Calculated properties

1. otherwise H-terminated Si(001)-2×1, band of the Si-C stretch of CH3 bonded to Si (one mode per cell) at the reacting site after the step SiH3CH3(g) → SiH3* + CH3* (at the two atoms of one dimer (bare Si and bare Si)), 2.4 nm² cell: r2SCAN+rVV10 (remark: not checked against measurements; the product may have lower forms) infrared intensity (per cell, field normal to the surface) 3.9 km/mol
2. ordered inverse spinel zinc orthostannate (#91), carbon at an interstitial site (C_i): DFT (r2SCAN) distance from the C atom to its nearest neighbour, O (charge +4) 1.30 Å, distance from the C atom to its nearest neighbour, O (charge +2) 1.29 Å, distance from the C atom to its nearest neighbour, O (charge +1) 1.19 Å, distance from the C atom to its nearest neighbour, O (charge 0) 1.24 Å
3. RuCl4 on Ru(0001) with 23.6 preadsorbed B atoms per nm², 1.02 nm² cell: RPBE//rev-vdW-DF2 (remark: the same calculation in rev-vdW-DF2 missed its lab check on clean surfaces; the surface itself rearranges; a bond is so stretched that an adsorbate may be little more than its pieces; an adsorbed state may be short-lived; the layer has a lower arrangement that the search missed; the search may have missed a lower arrangement of the layer) adsorption energy (negative if bound) -2.76 eV
4. zinc-blende GaAs (F-43m), N on As's site next to Zn on Ga's site, in its lowest form at each charge: hybrid DFT (HSE06) change in formation energy at a hydrostatic volume change of -1.5% (charge -1, Fermi level at the valence band top) -210 meV, change in formation energy at a hydrostatic volume change of +1.5% (charge -1, Fermi level at the valence band top) 200 meV, change in formation energy at -2% biaxial strain in the (001) plane in the most favourable orientation (charge -1, Fermi level at the valence band top) -417 meV, change in formation energy at +2% biaxial strain in the (001) plane in the most favourable orientation (charge -1, Fermi level at the valence band top) 156 meV, change in formation energy at -1% strain under uniaxial stress along [110] in the most favourable orientation (charge -1, Fermi level at the valence band top) -144 meV, change in formation energy at +1% strain under uniaxial stress along [110] in the most favourable orientation (charge -1, Fermi level at the valence band top) 36 meV
5. titanium disilicide (TiSi2) (#63), bromine at an interstitial site (Br_i), most stable site, Br takes a site of Si and pushes that atom out, Br next to 6 Ti and 7 Si, host Si displaced off the lattice sites: DFT (r2SCAN) (remark: rough, from a coarse k-mesh) relaxation volume 29.7 Å³
6. a 4-atom Zn cluster on graphene, lowest form found, unreacted with the surface: r2SCAN+rVV10 (remark: this method missed its lab check) binding energy per atom against isolated adatoms (positive if bound) 0.32 eV, energy to detach one atom as an isolated adatom 0.78 eV, energy per atom relative to the bulk metal 1.22 eV, binding energy per atom against free atoms (positive if bound) 0.47 eV, energy to split into adsorbed clusters of 2 and 2 atoms 1.09 eV
7. O vacancy near the o-HfO2(100)/a-SiO2 interface, 5.9 Å into the amorphous SiO2 from interface 2, at a site bonded to 2 Si: HISS (remark: one site in one model; the same calculation in HSE06 missed its lab check) effective correlation energy U (charge +1) -1.65 eV
8. β-Si3N4(0001) slab with 6.0 NH2 and 6.0 NH surface sites per nm², reaction N-H* + Si3H8 → N-SiH2(SiH3)* + SiH4 (first ligand exchange), 1.50 nm² cell: HSE06-D3(BJ)//r2SCAN+rVV10 calculated gap of the thin slab with its surface states (before the step) 4.14 eV, highest occupied level of the slab (before the step, relative to vacuum) -4.87 eV, lowest unoccupied level of the slab (before the step, relative to vacuum) -0.73 eV, calculated gap of the thin slab with its surface states (after the step, with any gaseous product gone) 4.40 eV, highest occupied level of the slab (after the step, with any gaseous product gone, relative to vacuum) -5.24 eV, lowest unoccupied level of the slab (after the step, with any gaseous product gone, relative to vacuum) -0.84 eV
9. bixbyite indium oxide (#206), fluorine–molybdenum complex (F_i–Mo_In), charge 0, spin 1, on the In site with 6 O at a mean 2.19 Å, about C1 symmetry, nucleus: In with 6 O at 2.13 to 2.22 Å, 3.35 Å from the atom with the most spin: DD-PBE0 on HSE06 geometries net spin on the atom (in its Voronoi cell) 0.006 electrons
10. solid Y(C11H21Si2)3 (C11H21Si2 has SMILES C[Si](C)(C)c1cc[c-]([Si](C)(C)C)c1), molecular crystal, space group P21/c, 4 formula units per primitive cell: rev-vdW-DF2 density 1.174 g/cm³, lattice constant along the unique axis 13.511 Å
11. the reaction Rh(CH2CHCH2)(CO)2* → Rh(CH2CHCH)(CO)2* + H* on Si-terminated MnP-type RhSi(011) (axes b < a < c) precovered with 7.6 I per nm², 1.58 nm² cell: rev-vdW-DF2 (remark: this method missed its lab check on clean surfaces' barriers; an adsorbed state may be short-lived; the layer rearranges into a higher form than its reference, and a lower one may exist; only an estimate, as no saddle converged) activation barrier from the adsorbed reactant 2.68 eV
12. Y at the Σ11 (332)[1-10] symmetric tilt grain boundary in bcc Mo, one solute atom per 0.93 nm²: DFT (PBEsol) (remark: the same calculation in r2SCAN missed its lab check) segregation energy from a substitutional site in bulk Mo (negative if bound) (most stable site) -1.40 eV
13. an extra Ga atom in amorphous Ta40W35Si25, relaxed from the largest voids, mean over sites: DFT (r2SCAN) (remark: this method missed its lab check; a learned potential made the glass; other atoms move most in some hops; some hops don't start from their lowest state; the glass settled further at some sites; single hops understate the barrier to diffusion) barrier of the easiest single hop 1.22 eV
14. β-gallium oxide, silicon–carbon complex (SiGa–CO), charge -1, at a 4-fold site of O and a 4-fold site of Ga, Cs symmetry, local vibrational mode: the 2nd highest of 2: DFT (r2SCAN) (remark: its lab check passed, but had no case like this; may lie within the host's longitudinal optical band) harmonic wavenumber 817 cm-1
15. rutile TiO2 (P42/mnm), Re on Ti's site, charge 0, spin 3/2, about D2h symmetry, nucleus: O with 3 Ti at 1.92 to 2.00 Å, 4.62 Å from the atom with the most spin, mean of 4 alike: hybrid DFT (HSE06) isotropic ¹⁷O hyperfine coupling a -0.18 MHz, axial ¹⁷O hyperfine coupling b (A∥ = a + 2b) -0.16 MHz, net spin on the atom (in its Voronoi cell) 0.001 electrons, net p spin on the atom (in its PAW sphere) 0.001 electrons
16. amorphous Ga-Zn oxide (Ga:Zn = 1:2), O atom (bonded to 1 Ga and 2 Zn; 2.88 Å from the defect) at interstitial H (charge -1; as H on metal; nearest metals Zn at 1.6 Å, Zn at 1.7 Å, Ga at 2.5 Å, Zn at 2.9 Å and Zn at 2.9 Å): HSE06 on r2SCAN geometries (remark: such values missed their lab check; a learned potential made the glass; usually not the lowest form at this charge; includes a lasting rearrangement of the glass) quadrupole coupling C_Q of ¹⁷O 4.86 MHz
17. ligand-exchange pathway from RhCl(CO)2 + BBr3 to RhBr(CO)2 + BBr2Cl in the gas phase: ωB97X-D3(BJ) Rh-Br distance (new bond in the first product) 2.37 Å, Rh-Br Mayer bond order (new bond in the first product) 0.84, Hirshfeld charge on the Rh in the first product 0.24 e, B-Cl distance (new bond in the second product) 1.73 Å, B-Cl Mayer bond order (new bond in the second product) 1.36, Hirshfeld charge on the B in the second product 0.11 e
18. amorphous InGaO_x (In/Ga = 1/1), O atom (bonded to 3 In and 1 Ga; 3.45 Å from the defect) at an O vacancy (charge +2; the missing O was bonded to 2 In and 1 Ga; nearest metals In at 1.9 Å, In at 2.3 Å, Ga at 2.6 Å, Ga at 3.1 Å and In at 3.2 Å): DFT (r2SCAN) (remark: not checked against measurements; a learned potential made the glass; without the cell's charged background, about 0.2 eV higher per unit of positive charge; with the core hole its sign may differ) initial-state O 1s binding-energy shift (relative to its element's mean in the defect-free film) 0.34 eV, initial-state O 1s binding-energy shift (relative to the same atom without the defect) 0.02 eV
19. titanium nitride (TiN) (#225), ordered alloy with O on 1 of 8 N sites, neutral Ti8N7O cell of symmetry Fm-3m, in tension along [100], other stresses relaxed: DFT (r2SCAN) strain energy (at 1% tensile strain) 1.5 meV/atom, strain energy (at 2.5% tensile strain) 8.9 meV/atom, strain energy (at 5% tensile strain) 31.6 meV/atom, strain energy (at 7.5% tensile strain) 63.9 meV/atom, strain energy (at 10% tensile strain) 102.7 meV/atom, strain energy (at 11.2% tensile strain) 123.5 meV/atom
20. gaseous FeF3, name: iron trifluoride: binary-encounter-Bethe (BEB) theory on G0W0 levels//ωB97X-D3(BJ) (remark: not checked against measurements) total electron-impact ionization cross section at 200 eV 6.39 Å², total electron-impact ionization cross section at 500 eV 4.39 Å², total electron-impact ionization cross section at 1000 eV 2.85 Å²
21. hexagonal lanthanum oxide, interstitial cobalt (Co_i) diffusion, path: the lowest for long-range travel within one plane, charge +1: hybrid DFT (HSE06) (remark: not checked against measurements) migration barrier 1.02 eV, migration volume (positive if pressure raises the barrier) 14.4 Å³
22. amorphous In-Ga-Zn oxide (In:Ga:Zn = 1:2:1), O atom (bonded to 1 In and 2 Ga; to 1 In, 2 Ga and 1 Zn without the defect; 2.66 Å from the defect) at an O vacancy holding one H (charge +1; as H on metal; the missing O was bonded to 2 In, 1 Ga and 1 Zn; nearest metals Zn at 2.0 Å, In at 2.2 Å, In at 2.3 Å, Ga at 2.5 Å and In at 3.3 Å): DFT (r2SCAN) (remark: such values missed their lab check; a learned potential made the glass) quadrupole coupling C_Q of ¹⁷O 4.11 MHz, field-gradient asymmetry η 0.67
23. Cl:Si0.5Ge0.5(100)-(2×1) with both atoms of every dimer singly Cl-terminated, Si atom (in SiH3; bonded to 3 H, and to Cl of the surface) of reacted Si2H6 (split into ClH3Si (with Cl from the slab, with no bond to the surface) and SiH3 (on Ge)), coverage 0.82 per nm²: r2SCAN+rVV10 (remark: one random arrangement of the alloy; other products may be lower) shortest bond length Si-H 1.47 Å, longest bond length Si-H 1.48 Å, bond length Si-Cl (to the surface) 2.06 Å, height above the adsorbate-free surface's top heavy atom 2.3 Å
24. amorphous Ta3N5, reaction Ta-N + NH3 → Ta-NH2 + H-N of one molecule with one Ta-N bond, at one 2.04 Å bond picked as typical, with the attacked Ta bonded to 6 N, and the leaving N to 4 Ta at angles of 99°, 112° and 127° to the bond, at the transition state: r2SCAN+rVV10 (remark: a learned potential made the glass; other bonds change too; the attacked bond doesn't fully break) imaginary wavenumber with the rest of the glass held still 916 cm-1, distance from the attacked Ta to the leaving N 2.16 Å, distance from the attacked Ta to the molecule's N 2.52 Å, distance from the molecule's N to the transferred H 1.40 Å, distance from the leaving N to the transferred H 1.19 Å